Within r²SCAN+rVV10, an O atom (in O4Ru; bonded to Ru) of reacted RuO4 (split into O3Ru (on Ga and N) and O (on Ga)) on clean (10-10)-oriented GaN surface (surface concentration Γ = 1.01 nm⁻²) (remark: other products may be lower) is found to have a bond length O-Ru of 1.67 Å and a height above the adsorbate-free surface's top heavy atom of 3.4 Å.